| Compound | Space group | Functional | Remark | ΔEf [eV atom⁻¹] |
|---|---|---|---|---|
| LaCuSb | P63/mmc, #194 | HSE | doubtful: it includes the strain energy of another functional's geometry | -0.99 |
| Ag8Ge | I4/mmm, #139 | r²SCAN | - | 0.06 |
| V2MoGe | Ama2, #40 | DFT-LDA | doubtful: it includes the strain energy of another functional's geometry | -0.38 |
| In3HfRh8 | P3m1, #156 | BLYP | - | -0.20 |
| LaPdSn4 | Cmcm, #63 | GAM | doubtful: it includes the strain energy of another functional's geometry | -0.36 |
| CaRhPtSi2 | I-4m2, #119 | DFT-LDA | - | -0.99 |
| TiPt3Cu2 | Cmmm, #65 | HSE | - | -0.68 |
| Pt2Si3 | P63/mmc, #194 | AM05 | - | -0.60 |